BaZn2O3 [Immm] was studied in Boltzmann equation in r2SCAN, where its share of the lattice thermal conductivity that is tunnelling between modes at 300 K by the Boltzmann equation in r2SCAN equals 9.90 %, its ratio of the best direction's lattice thermal conductivity to the worst's at 300 K by the Boltzmann equation in r2SCAN equals 1.10, its lattice thermal conductivity in its worst direction at 300 K by the Boltzmann equation in r2SCAN equals 3.90 W/(m K), its mean width of the phonons, as a share of their frequency, at 300 K by the Boltzmann equation in r2SCAN equals 4.78 % and its mean lattice thermal conductivity in r2SCAN at 300 K equals 4.07 W/(m K).

Pb2Bi2Te4Se [P-3m1] was studied in Boltzmann equation in r2SCAN+rVV10, where its share of the lattice thermal conductivity that is tunnelling between modes at 300 K by the Boltzmann equation in r2SCAN equals 19.00 %, its mean width of the phonons, as a share of their frequency, at 300 K by the Boltzmann equation in r2SCAN equals 4.20 % and its mean lattice thermal conductivity at 300 K by the Boltzmann equation in r2SCAN equals 0.97 W/(m K).

Within Boltzmann equation in r2SCAN, Be2PN3 [Cmc21] is found to have a share of the lattice thermal conductivity that is tunnelling between modes at 300 K by the Boltzmann equation in r2SCAN of 0.17 %, a ratio of the best direction's lattice thermal conductivity to the worst's at 300 K by the Boltzmann equation in r2SCAN of 1.42, a lattice thermal conductivity in its worst direction at 300 K by the Boltzmann equation in r2SCAN of 96.47 W/(m K), a mean width of the phonons, as a share of their frequency, at 300 K by the Boltzmann equation in r2SCAN of 0.20 % and a mean lattice thermal conductivity at 300 K by the Boltzmann equation in r2SCAN of 114.56 W/(m K).

Within Boltzmann equation in r2SCAN, Sc2TeSe2 [Immm] is found to have a share of the lattice thermal conductivity that is tunnelling between modes at 300 K by the Boltzmann equation in r2SCAN of 2.11 %, a ratio of the best direction's lattice thermal conductivity to the worst's at 300 K by the Boltzmann equation in r2SCAN of 1.62, a lattice thermal conductivity in its worst direction at 300 K by the Boltzmann equation in r2SCAN of 4.44 W/(m K), a mean width of the phonons, as a share of their frequency, at 300 K by the Boltzmann equation in r2SCAN of 2.11 % and a mean lattice thermal conductivity at 300 K by the Boltzmann equation in r2SCAN of 6.10 W/(m K).

Ga2Te5 [I4/m] was studied in Boltzmann equation in r2SCAN+rVV10, where its share of the lattice thermal conductivity that is tunnelling between modes at 300 K by the Boltzmann equation in r2SCAN equals 1.52 %, its ratio of the lattice thermal conductivity in r2SCAN with dispersion forces at 300 K in the best direction to that in the worst equals 1.68, its lattice thermal conductivity in r2SCAN with dispersion forces at 300 K in the worst direction equals 2.54 W/(m K), its mean width of the phonons, as a share of their frequency, in r2SCAN with dispersion forces at 300 K equals 1.2 % and its mean lattice thermal conductivity at 300 K by the Boltzmann equation in r2SCAN equals 3.12 W/(m K).

ZrSnSe4 [Imm2] was studied in Boltzmann equation in r2SCAN+rVV10 (remark: relaxed again to a c axis 6% shorter than its try's), where its share of the lattice thermal conductivity that is tunnelling between modes at 300 K by the Boltzmann equation in r2SCAN equals 3.14 %, its ratio of the best direction's lattice thermal conductivity to the worst's at 300 K by the Boltzmann equation in r2SCAN equals 6.08, its lattice thermal conductivity in its worst direction at 300 K by the Boltzmann equation in r2SCAN equals 0.86 W/(m K), its mean width of the phonons, as a share of their frequency, at 300 K by the Boltzmann equation in r2SCAN equals 3.20 % and its mean lattice thermal conductivity at 300 K by the Boltzmann equation in r2SCAN equals 3.09 W/(m K).

Within Boltzmann equation in r2SCAN, Ca6SiO8 [Fm-3m] is found to have a share of the lattice thermal conductivity that is tunnelling between modes at 300 K by the Boltzmann equation in r2SCAN of 6.94 %, a ratio of the best direction's lattice thermal conductivity to the worst's at 300 K by the Boltzmann equation in r2SCAN of 1.00, a lattice thermal conductivity in its worst direction at 300 K by the Boltzmann equation in r2SCAN of 7.65 W/(m K), a mean width of the phonons, as a share of their frequency, at 300 K by the Boltzmann equation in r2SCAN of 2.24 %, a mean lattice thermal conductivity at 300 K by the Boltzmann equation in r2SCAN of 7.65 W/(m K) and a mean lattice thermal conductivity in r2SCAN at 300 K in grains of 20 nm of 3.19 W/(m K).

Within Boltzmann equation in r2SCAN+rVV10, AgIn2AsTe2 [I-4m2] is found to have a share of the lattice thermal conductivity that is tunnelling between modes at 300 K by the Boltzmann equation in r2SCAN of 4.21 %, a ratio of the best direction's lattice thermal conductivity to the worst's at 300 K by the Boltzmann equation in r2SCAN of 1.80, a lattice thermal conductivity in its worst direction at 300 K by the Boltzmann equation in r2SCAN of 1.28 W/(m K), a mean width of the phonons, as a share of their frequency, at 300 K by the Boltzmann equation in r2SCAN of 4.75 % and a mean lattice thermal conductivity in r2SCAN with dispersion forces at 300 K of 2 W/(m K).

Within Boltzmann equation in r2SCAN+rVV10, CuIn3Sb2Te2 [P-4m2] is found to have a share of the lattice thermal conductivity that is tunnelling between modes at 300 K by the Boltzmann equation in r2SCAN of 1.07 %, a ratio of the best direction's lattice thermal conductivity to the worst's at 300 K by the Boltzmann equation in r2SCAN of 1.29, a lattice thermal conductivity in its worst direction at 300 K by the Boltzmann equation in r2SCAN of 5.83 W/(m K), a mean width of the phonons, as a share of their frequency, at 300 K by the Boltzmann equation in r2SCAN of 1.36 % and a mean lattice thermal conductivity at 300 K by the Boltzmann equation in r2SCAN of 6.97 W/(m K).

Within Boltzmann equation in r2SCAN, Ca6GeO8 [Fm-3m] is found to have a share of the lattice thermal conductivity that is tunnelling between modes at 300 K by the Boltzmann equation in r2SCAN of 6.08 %, a ratio of the best direction's lattice thermal conductivity to the worst's at 300 K by the Boltzmann equation in r2SCAN of 1.00, a lattice thermal conductivity in its worst direction at 300 K by the Boltzmann equation in r2SCAN of 8.71 W/(m K), a mean width of the phonons, as a share of their frequency, at 300 K by the Boltzmann equation in r2SCAN of 1.93 % and a mean lattice thermal conductivity in r2SCAN at 300 K of 8.71 W/(m K).

Gd5Ru2O12 [C2/m] was studied in Boltzmann equation in r2SCAN, where its share of the lattice thermal conductivity that is tunnelling between modes at 300 K by the Boltzmann equation in r2SCAN equals 3.98 % and its mean width of the phonons, as a share of their frequency, at 300 K by the Boltzmann equation in r2SCAN equals 1.29 %.

Within Boltzmann equation in r2SCAN+rVV10, ZnSb2 [I4122] is found to have a share of the lattice thermal conductivity that is tunnelling between modes at 300 K by the Boltzmann equation in r2SCAN of 3.89 % and a mean width of the phonons, as a share of their frequency, in r2SCAN with dispersion forces at 300 K of 2.4 %.